Relaxed structures from a DFT study of interstitial Na at the 90° Shockley partial in Si (Fd-3m)

They can include metastable forms and reference structures, such as a clean host or a free molecule. Learned potentials proposed many of the starting structures, and made any amorphous part.

The defect in the dipole's cell (NaSi576, charge +1), relaxed in r2SCAN:
577
Lattice="18.8433 -18.9121 -0.0004 21.0148 18.9121 -0.0003 0 0 15.3992" pbc="T T T"
Si 23.084 -12.99 0.045
Si 18.676 -12.2 0.042
Si 25.257 -12.157 0.036
Si 11.937 -9.833 0.039
Si 14.177 -9.04 0.002
Si 26.249 9.069 0.004
Si 21.783 9.853 -0.001
Si 15.17 12.168 0.036
Si 21.753 12.213 0.042
Si 17.343 12.998 0.045
Si 21.01 -16.151 0.105
Si 16.567 -15.347 0.097
Si 16.462 -12.988 0.051
Si 7.472 -6.635 0.059
Si 9.707 -5.778 0.051
Si 9.695 -3.363 0.07
Si 31.778 -2.889 0.129
Si 5.066 -2.744 0.112
Si 35.374 2.754 0.113
Si 8.647 2.899 0.128
Si 4.342 3.57 0.103
Si 30.745 5.835 0.089
Si 32.975 6.681 0.058
Si 28.484 9.882 0.051
Si 23.967 13.002 0.052
Si 17.247 15.35 0.104
Si 23.871 15.361 0.097
Si 19.421 16.16 0.106
Si 37.951 -0.395 0.199
Si 2.482 0.404 0.199
Si 30.793 3.328 0.182
Si 4.739 -0.389 0.264
Si 35.693 0.398 0.265
Si 31.332 -0.611 0.539
Si 9.09 0.621 0.534
Si 29.062 -0.63 1.431
Si 11.359 0.63 1.423
Si 15.74 -0.395 1.688
Si 24.666 0.399 1.693
Si 26.37 -5.927 1.841
Si 26.431 -3.59 1.802
Si 13.148 -3.469 1.823
Si 19.897 -3.542 1.824
Si 28.648 -2.911 1.788
Si 15.448 -2.74 1.817
Si 22.133 -2.739 1.813
Si 22.406 -0.39 1.751
Si 18.001 0.394 1.75
Si 18.275 2.743 1.814
Si 24.952 2.745 1.826
Si 11.774 2.912 1.782
Si 13.988 3.597 1.799
Si 20.508 3.551 1.829
Si 14.052 5.935 1.84
Si 15.299 -9.834 1.932
Si 21.948 -9.843 1.917
Si 28.521 -9.798 1.862
Si 17.53 -9.052 1.918
Si 24.144 -9.038 1.905
Si 30.739 -6.789 1.858
Si 17.56 -6.689 1.875
Si 24.164 -6.695 1.863
Si 19.793 -5.9 1.865
Si 13.087 -5.849 1.88
Si 27.246 3.484 1.858
Si 20.624 5.909 1.866
Si 27.334 5.866 1.883
Si 16.257 6.704 1.863
Si 22.856 6.703 1.878
Si 9.686 6.799 1.858
Si 16.281 9.047 1.905
Si 22.895 9.066 1.919
Si 11.904 9.807 1.863
Si 18.476 9.853 1.917
Si 25.125 9.855 1.935
Si 17.703 -16.142 2.03
Si 19.898 -15.347 2.023
Si 13.105 -13.01 1.992
Si 19.79 -12.992 1.973
Si 15.33 -12.204 1.972
Si 21.987 -12.197 1.963
Si 10.817 -9.016 1.964
Si 10.828 -6.612 1.963
Si 32.917 -5.984 1.966
Si 6.314 -5.875 1.989
Si 32.86 -3.653 2.041
Si 6.244 -3.505 2.025
Si 34.992 -2.767 2.039
Si 8.465 -2.644 2.031
Si 5.44 2.77 2.038
Si 34.215 3.531 2.031
Si 7.568 3.662 2.04
Si 7.508 5.993 1.967
Si 29.589 6.645 1.981
Si 29.611 9.049 1.966
Si 18.442 12.207 1.964
Si 25.104 12.225 1.972
Si 20.639 13.003 1.973
Si 20.536 15.359 2.023
Si 22.732 16.153 2.03
Si 1.413 -0.399 2.118
Si 39.02 0.41 2.117
Si 32.017 2.631 2.104
Si 34.633 -0.422 2.215
Si 5.806 0.424 2.213
Si 8.085 -0.307 2.393
Si 32.352 0.289 2.406
Si 12.372 -0.302 3.417
Si 28.043 0.308 3.42
Si 25.749 -0.4 3.59
Si 14.665 0.406 3.588
Si 29.652 -3.755 3.737
Si 16.55 -3.538 3.747
Si 23.2 -3.531 3.741
Si 18.811 -2.751 3.745
Si 25.423 -2.743 3.718
Si 12.024 -2.643 3.74
Si 19.078 -0.4 3.681
Si 21.332 0.407 3.682
Si 14.992 2.749 3.717
Si 21.597 2.758 3.747
Si 17.213 3.54 3.742
Si 10.772 3.759 3.733
Si 18.642 -9.839 3.848
Si 25.226 -9.825 3.835
Si 27.423 -9.051 3.79
Si 20.856 -9.047 3.836
Si 14.199 -6.664 3.809
Si 20.885 -6.689 3.794
Si 27.425 -6.731 3.77
Si 29.645 -6.059 3.772
Si 16.453 -5.9 3.794
Si 23.099 -5.887 3.783
Si 28.396 2.648 3.752
Si 23.856 3.549 3.755
Si 17.32 5.896 3.783
Si 23.965 5.911 3.795
Si 10.779 6.064 3.771
Si 12.998 6.739 3.769
Si 19.534 6.7 3.795
Si 26.22 6.68 3.812
Si 13.002 9.059 3.789
Si 19.569 9.058 3.837
Si 15.198 9.833 3.835
Si 21.783 9.853 3.849
Si 16.571 -15.346 3.949
Si 16.465 -12.987 3.902
Si 23.085 -12.991 3.894
Si 18.678 -12.199 3.892
Si 25.257 -12.158 3.885
Si 11.933 -9.843 3.886
Si 14.172 -9.044 3.851
Si 7.474 -6.647 3.905
Si 9.705 -5.781 3.9
Si 9.695 -3.366 3.919
Si 30.725 3.384 3.933
Si 30.724 5.801 3.904
Si 32.954 6.67 3.906
Si 26.254 9.062 3.852
Si 28.491 9.867 3.888
Si 15.17 12.166 3.885
Si 21.753 12.213 3.892
Si 17.343 12.999 3.896
Si 23.967 13.002 3.902
Si 23.871 15.361 3.947
Si 21.013 -16.151 3.955
Si 31.778 -2.897 3.98
Si 5.066 -2.743 3.962
Si 37.952 -0.395 4.049
Si 2.483 0.405 4.048
Si 35.378 2.756 3.968
Si 8.646 2.899 3.978
Si 4.344 3.57 3.953
Si 17.246 15.35 3.955
Si 19.421 16.16 3.956
Si 4.739 -0.388 4.114
Si 35.695 0.399 4.115
Si 31.333 -0.622 4.392
Si 9.089 0.621 4.384
Si 29.061 -0.625 5.272
Si 11.358 0.63 5.272
Si 15.74 -0.395 5.537
Si 24.673 0.404 5.538
Si 28.646 -2.906 5.634
Si 22.411 -0.387 5.599
Si 18.002 0.395 5.599
Si 11.773 2.911 5.632
Si 13.987 3.597 5.649
Si 28.521 -9.798 5.712
Si 30.74 -6.792 5.708
Si 17.56 -6.689 5.724
Si 24.165 -6.694 5.713
Si 13.086 -5.85 5.729
Si 19.793 -5.9 5.714
Si 26.37 -5.926 5.69
Si 26.431 -3.589 5.65
Si 13.148 -3.47 5.673
Si 19.899 -3.541 5.673
Si 15.448 -2.74 5.666
Si 22.135 -2.736 5.662
Si 18.278 2.744 5.662
Si 24.968 2.749 5.667
Si 27.27 3.484 5.678
Si 20.512 3.551 5.674
Si 14.051 5.935 5.69
Si 20.626 5.91 5.714
Si 27.338 5.864 5.73
Si 16.256 6.704 5.713
Si 22.859 6.703 5.724
Si 9.686 6.798 5.708
Si 11.905 9.805 5.713
Si 13.099 -13.014 5.833
Si 19.792 -12.991 5.822
Si 15.326 -12.206 5.819
Si 21.989 -12.196 5.813
Si 15.298 -9.835 5.78
Si 21.949 -9.843 5.766
Si 17.53 -9.052 5.767
Si 10.816 -9.019 5.81
Si 24.145 -9.037 5.755
Si 10.828 -6.615 5.811
Si 32.919 -5.988 5.817
Si 6.315 -5.879 5.834
Si 7.508 5.993 5.817
Si 29.595 6.635 5.81
Si 16.28 9.047 5.755
Si 29.611 9.041 5.809
Si 22.896 9.066 5.768
Si 18.476 9.853 5.767
Si 25.126 9.851 5.78
Si 18.442 12.206 5.814
Si 25.105 12.222 5.82
Si 20.638 13.003 5.823
Si 17.71 -16.142 5.877
Si 19.903 -15.346 5.872
Si 32.862 -3.658 5.89
Si 6.244 -3.507 5.873
Si 34.99 -2.762 5.888
Si 8.465 -2.645 5.88
Si 31.968 2.654 5.874
Si 5.44 2.771 5.889
Si 34.188 3.526 5.871
Si 7.568 3.662 5.891
Si 20.536 15.359 5.873
Si 22.732 16.153 5.879
Si 1.414 -0.399 5.967
Si 39.022 0.41 5.966
Si 34.625 -0.415 6.061
Si 5.806 0.425 6.063
Si 8.085 -0.308 6.243
Si 32.344 0.315 6.243
Si 12.371 -0.302 7.266
Si 28.045 0.308 7.265
Si 25.75 -0.399 7.437
Si 14.665 0.406 7.437
Si 19.078 -0.4 7.529
Si 21.333 0.408 7.529
Si 27.423 -9.051 7.639
Si 20.885 -6.689 7.643
Si 27.425 -6.731 7.619
Si 29.644 -6.058 7.62
Si 16.454 -5.9 7.643
Si 23.1 -5.887 7.632
Si 29.65 -3.755 7.583
Si 16.551 -3.537 7.597
Si 23.201 -3.531 7.59
Si 18.812 -2.751 7.593
Si 25.423 -2.742 7.566
Si 12.024 -2.643 7.589
Si 28.396 2.649 7.588
Si 14.992 2.75 7.565
Si 21.6 2.759 7.593
Si 17.212 3.54 7.588
Si 23.86 3.549 7.594
Si 10.772 3.759 7.583
Si 17.32 5.896 7.632
Si 23.966 5.912 7.643
Si 10.779 6.064 7.621
Si 12.998 6.739 7.62
Si 19.534 6.701 7.642
Si 13.002 9.059 7.64
Si 16.465 -12.987 7.747
Si 23.085 -12.991 7.745
Si 18.679 -12.199 7.74
Si 25.257 -12.158 7.735
Si 11.934 -9.843 7.732
Si 18.642 -9.839 7.696
Si 25.226 -9.825 7.685
Si 14.173 -9.044 7.699
Si 20.856 -9.047 7.686
Si 14.199 -6.663 7.657
Si 9.705 -5.781 7.747
Si 30.726 3.384 7.744
Si 30.726 5.801 7.739
Si 26.221 6.681 7.656
Si 32.955 6.67 7.749
Si 19.569 9.058 7.686
Si 26.254 9.062 7.7
Si 15.198 9.833 7.686
Si 21.783 9.853 7.697
Si 28.491 9.869 7.728
Si 15.17 12.166 7.737
Si 21.753 12.213 7.741
Si 17.343 12.999 7.745
Si 23.967 13.002 7.75
Si 21.012 -16.151 7.806
Si 16.573 -15.346 7.791
Si 7.474 -6.646 7.751
Si 9.695 -3.366 7.768
Si 31.778 -2.898 7.824
Si 5.066 -2.743 7.81
Si 35.382 2.756 7.799
Si 8.647 2.899 7.828
Si 4.343 3.57 7.804
Si 17.246 15.35 7.802
Si 23.871 15.361 7.796
Si 19.421 16.16 7.805
Si 37.952 -0.395 7.897
Si 2.482 0.405 7.899
Si 4.739 -0.388 7.964
Si 35.696 0.4 7.959
Si 31.334 -0.622 8.226
Si 9.089 0.621 8.233
Si 29.063 -0.629 9.115
Si 11.358 0.63 9.122
Si 15.74 -0.395 9.386
Si 22.408 -0.388 9.447
Si 18.002 0.395 9.447
Si 24.67 0.401 9.384
Si 26.37 -5.927 9.539
Si 26.43 -3.59 9.498
Si 13.148 -3.469 9.522
Si 19.898 -3.541 9.522
Si 28.646 -2.908 9.481
Si 15.448 -2.739 9.515
Si 22.134 -2.737 9.511
Si 18.275 2.744 9.509
Si 24.961 2.747 9.51
Si 11.774 2.911 9.482
Si 27.259 3.485 9.509
Si 13.988 3.597 9.499
Si 20.508 3.551 9.517
Si 14.052 5.935 9.54
Si 15.3 -9.833 9.628
Si 21.948 -9.843 9.616
Si 28.521 -9.797 9.562
Si 17.531 -9.051 9.616
Si 24.144 -9.038 9.605
Si 30.739 -6.789 9.558
Si 17.561 -6.689 9.573
Si 24.164 -6.695 9.562
Si 19.794 -5.9 9.563
Si 13.087 -5.848 9.577
Si 32.027 2.618 9.634
Si 20.624 5.91 9.562
Si 27.336 5.866 9.575
Si 29.591 6.649 9.636
Si 16.257 6.703 9.563
Si 22.856 6.704 9.569
Si 9.686 6.799 9.558
Si 16.281 9.047 9.606
Si 22.895 9.067 9.616
Si 11.904 9.807 9.563
Si 18.476 9.853 9.616
Si 25.125 9.855 9.626
Si 17.702 -16.142 9.727
Si 19.898 -15.347 9.722
Si 13.106 -13.01 9.673
Si 19.79 -12.992 9.672
Si 15.331 -12.204 9.666
Si 21.987 -12.197 9.663
Si 10.818 -9.014 9.655
Si 10.829 -6.61 9.659
Si 32.918 -5.984 9.667
Si 6.314 -5.875 9.679
Si 32.861 -3.653 9.739
Si 6.244 -3.505 9.721
Si 34.993 -2.767 9.737
Si 8.466 -2.644 9.729
Si 5.44 2.77 9.739
Si 34.22 3.53 9.71
Si 7.568 3.662 9.741
Si 7.508 5.993 9.667
Si 29.612 9.052 9.651
Si 18.442 12.207 9.663
Si 25.104 12.225 9.668
Si 20.639 13.003 9.673
Si 20.536 15.359 9.722
Si 22.732 16.153 9.729
Si 1.413 -0.399 9.817
Si 39.02 0.41 9.816
Si 34.636 -0.421 9.908
Si 5.806 0.424 9.913
Si 8.085 -0.307 10.093
Si 32.354 0.292 10.082
Si 12.372 -0.301 11.116
Si 28.039 0.289 11.11
Si 25.742 -0.406 11.283
Si 14.666 0.407 11.287
Si 29.652 -3.75 11.433
Si 16.55 -3.536 11.446
Si 23.197 -3.534 11.44
Si 18.811 -2.751 11.443
Si 25.42 -2.748 11.415
Si 12.025 -2.642 11.439
Si 19.076 -0.4 11.378
Si 21.33 0.405 11.377
Si 28.373 2.628 11.41
Si 14.994 2.75 11.415
Si 21.586 2.757 11.438
Si 17.215 3.54 11.439
Si 23.841 3.553 11.427
Si 10.773 3.759 11.433
Si 18.64 -9.84 11.547
Si 25.227 -9.824 11.534
Si 14.179 -9.038 11.549
Si 20.855 -9.048 11.536
Si 27.423 -9.049 11.489
Si 14.202 -6.659 11.507
Si 20.884 -6.691 11.493
Si 27.426 -6.73 11.469
Si 29.645 -6.055 11.471
Si 16.456 -5.898 11.493
Si 23.098 -5.89 11.482
Si 30.818 3.34 11.483
Si 30.752 5.844 11.549
Si 17.321 5.896 11.482
Si 23.957 5.914 11.491
Si 10.779 6.064 11.471
Si 12.998 6.74 11.469
Si 19.535 6.7 11.493
Si 26.21 6.687 11.493
Si 13.002 9.059 11.49
Si 19.569 9.058 11.536
Si 26.249 9.068 11.548
Si 15.198 9.834 11.535
Si 21.783 9.853 11.547
Si 16.565 -15.347 11.645
Si 16.461 -12.988 11.599
Si 23.085 -12.99 11.595
Si 18.676 -12.2 11.591
Si 25.257 -12.157 11.585
Si 11.94 -9.83 11.579
Si 7.472 -6.634 11.598
Si 9.707 -5.778 11.596
Si 9.696 -3.363 11.618
Si 32.981 6.686 11.595
Si 28.483 9.883 11.565
Si 15.17 12.168 11.586
Si 21.753 12.213 11.591
Si 17.343 12.999 11.595
Si 23.967 13.002 11.6
Si 23.871 15.361 11.646
Si 21.01 -16.151 11.655
Si 31.778 -2.889 11.675
Si 5.066 -2.744 11.661
Si 37.951 -0.394 11.748
Si 2.482 0.404 11.748
Si 35.372 2.753 11.658
Si 8.647 2.899 11.678
Si 4.342 3.57 11.653
Si 17.246 15.35 11.653
Si 19.421 16.16 11.656
Si 4.739 -0.389 11.814
Si 35.693 0.398 11.812
Si 31.336 -0.609 12.082
Si 9.09 0.621 12.083
Si 29.062 -0.624 12.969
Si 11.359 0.63 12.972
Si 15.741 -0.393 13.236
Si 24.655 0.373 13.236
Si 26.43 -3.588 13.35
Si 28.647 -2.906 13.333
Si 22.394 -0.399 13.298
Si 18.003 0.395 13.298
Si 11.775 2.912 13.332
Si 13.989 3.597 13.349
Si 28.521 -9.797 13.412
Si 30.739 -6.788 13.407
Si 17.559 -6.69 13.423
Si 24.164 -6.694 13.412
Si 19.792 -5.903 13.414
Si 26.37 -5.927 13.389
Si 13.093 -5.843 13.428
Si 13.15 -3.464 13.372
Si 19.893 -3.545 13.372
Si 15.45 -2.737 13.365
Si 22.129 -2.746 13.362
Si 18.278 2.744 13.361
Si 24.869 2.719 13.365
Si 27.137 3.431 13.38
Si 20.512 3.551 13.372
Si 14.052 5.935 13.389
Si 20.624 5.91 13.413
Si 27.295 5.891 13.429
Si 16.257 6.704 13.412
Si 22.856 6.704 13.423
Si 9.686 6.799 13.407
Si 11.904 9.808 13.412
Si 13.101 -13.012 13.533
Si 19.789 -12.992 13.522
Si 15.327 -12.205 13.519
Si 21.986 -12.197 13.513
Si 15.298 -9.834 13.48
Si 21.948 -9.843 13.466
Si 17.53 -9.053 13.467
Si 10.837 -8.998 13.51
Si 24.144 -9.038 13.454
Si 10.834 -6.598 13.511
Si 32.917 -5.982 13.516
Si 6.315 -5.878 13.534
Na 29.57 4.204 13.507
Si 7.508 5.993 13.516
Si 29.604 6.765 13.503
Si 16.281 9.047 13.455
Si 22.894 9.067 13.467
Si 29.612 9.135 13.508
Si 18.476 9.853 13.466
Si 25.125 9.854 13.48
Si 18.442 12.207 13.513
Si 25.104 12.225 13.52
Si 20.639 13.003 13.523
Si 17.701 -16.142 13.578
Si 19.897 -15.347 13.572
Si 32.859 -3.649 13.589
Si 6.244 -3.506 13.573
Si 34.991 -2.765 13.588
Si 8.466 -2.644 13.58
Si 31.999 2.635 13.583
Si 5.439 2.77 13.589
Si 34.203 3.527 13.574
Si 7.568 3.662 13.59
Si 20.536 15.359 13.572
Si 22.732 16.153 13.579
Si 1.413 -0.399 13.667
Si 39.019 0.41 13.666
Si 34.632 -0.419 13.762
Si 5.805 0.424 13.763
Si 8.085 -0.307 13.943
Si 32.351 0.301 13.946
Si 12.372 -0.301 14.967
Si 28.028 0.269 14.972
Si 25.732 -0.412 15.143
Si 14.666 0.407 15.137
Si 19.076 -0.401 15.23
Si 21.33 0.405 15.232
Si 27.423 -9.05 15.339
Si 20.883 -6.692 15.344
Si 27.426 -6.73 15.319
Si 29.645 -6.055 15.321
Si 16.455 -5.899 15.344
Si 23.097 -5.891 15.333
Si 29.652 -3.75 15.284
Si 16.55 -3.537 15.297
Si 23.195 -3.537 15.291
Si 18.811 -2.751 15.294
Si 25.417 -2.753 15.268
Si 12.025 -2.642 15.29
Si 14.994 2.75 15.265
Si 21.586 2.757 15.299
Si 17.215 3.54 15.29
Si 23.841 3.552 15.316
Si 10.773 3.759 15.282
Si 17.321 5.896 15.332
Si 23.957 5.915 15.346
Si 10.779 6.064 15.32
Si 12.998 6.74 15.319
Si 19.535 6.7 15.344
Si 13.002 9.06 15.339
Si 18.64 -9.841 15.397
Si 25.226 -9.824 15.384
Si 20.855 -9.049 15.386
Si 14.201 -6.66 15.358
Si 28.336 2.593 15.351
Si 26.209 6.689 15.372
Si 19.569 9.058 15.386
Si 15.198 9.834 15.384
